Crystal; Space group; Case; Theory; Remark; Result
diffusion of the interstitial O along the coincidence interface of C54 TiSi2(001) with Si-terminated 3C-SiC(111); -; matched at 3:7 surface cells, rotated by 10.7°, SiC strained by 1.6% and 1%, with a the shortest axis and c the longest; PBEsol; "the same calculation in r2SCAN missed its lab check; an idealized interface"; "migration barrier along [110] 1.61 eV; activation energy for in-plane migration normal to [110] 1.61 eV; migration barrier along the easiest direction, referenced to bulk 1.25 eV; migration barrier in the easiest direction minus the bulk's, plus the segregation energy -0.95 eV"
β-gallium(III) oxide; C2/m, #12; S_O-V_O complex, charge +1, spin 1/2, on the O site with 3 Ga at a mean 1.91 Å and the O site with 3 Ga at a mean 1.91 Å, about C1 symmetry, nucleus: O with 3 Ga at 1.84 to 1.95 Å, 1.86 Å from the atom with the most spin; HSE06; this charge is never the stable one; "¹⁷O isotropic hyperfine coupling constant -57.1 MHz; uniaxial hyperfine constant b of the oxygen-17 nucleus (A∥ = a + 2b) -10.9 MHz; nuclear quadrupole coupling constant of ¹⁷O 6.71 MHz; EFG asymmetry parameter η 0.15; spin density integrated over the atom's Voronoi cell 0.068 electrons; s contribution to the site's PAW-sphere spin magnetisation 0.007 electrons"
a-In-Ga-Zn-O (In:Ga:Zn = 1:1:2) containing an H_i defect; -; mean over sites; HISS + transition-state theory with r2SCAN prefactors; "a learned potential made the glass; not checked against measurements; leaves out hops that are too fast for the theory, which lowers the mean"; log10 of the intersite proton jump rate in Hz at 400 °C, lowest-barrier hop between O sites, charge state +1 7.6
bixbyite indium(III) oxide; Ia-3, #206; Mo_In-F_i complex, charge +1, spin 1/2, on the In site with 6 O at a mean 2.19 Å, about C1 symmetry, nucleus: In with 6 O at 2.17 to 2.31 Å, 3.75 Å from the atom with the most spin; PBEsol on HSE06 geometries; -; "indium-115 quadrupole coupling constant eQV_zz/h 174 MHz; spin density integrated over the atom's Voronoi cell 0.008 electrons"